{"compound": "Fe3 Ga1 Ge2", "space_group": "P6/mmm, No. 191", "method": "DFT-r2SCAN", "total magnetic moment per atom [Bohr magnetons per atom]": 0.00}
{"compound": "YPb", "space_group": "P4/mmm", "method": "DFT-r2SCAN", "remark": "the magnetic order is undecided", "total magnetic moment per atom [Bohr magnetons per atom]": 0.00}
{"compound": "cubic perovskite CaZrO3", "method": "DFT-r2SCAN", "total magnetic moment per atom [Bohr magnetons per atom]": 0.00}
{"compound": "Be1 F1 O2 Sb1", "space_group": "P21, No. 4", "method": "rev-vdW-DF2", "total magnetic moment per atom [Bohr magnetons per atom]": 0.00}
{"compound": "clinopyroxene MnGeO3", "method": "DFT-r2SCAN", "total magnetic moment per atom [Bohr magnetons per atom]": 0.00}
{"compound": "Cu1 Ge3 Zr5", "space_group": "P63/mcm, No. 193", "method": "DFT-r2SCAN", "total magnetic moment per atom [Bohr magnetons per atom]": 0.00}
{"compound": "Al2 Hg1 Te4", "space_group": "C2/m, No. 12", "method": "DFT-r2SCAN", "total magnetic moment per atom [Bohr magnetons per atom]": 0.00}
{"compound": "Ba3 Fe2 Mn1 O9", "space_group": "P63mc, No. 186", "method": "DFT-r2SCAN", "total magnetic moment per atom [Bohr magnetons per atom]": 0.33}
{"compound": "Fe3 O8 P2", "space_group": "P21/c, No. 14", "method": "DFT-HSE06", "total magnetic moment per atom [Bohr magnetons per atom]": 0.00}
{"compound": "Hf3 Ta2", "space_group": "R-3m, No. 166", "method": "DFT-r2SCAN", "total magnetic moment per atom [Bohr magnetons per atom]": 0.00}
{"compound": "C1 Ta1", "space_group": "P63/mmc, No. 194", "method": "DFT-PBE", "total magnetic moment per atom [Bohr magnetons per atom]": 0.00}
{"compound": "Cl3 Cu2 O4 Tc1", "space_group": "P21, No. 4", "method": "DFT-r2SCAN", "total magnetic moment per atom [Bohr magnetons per atom]": 0.00}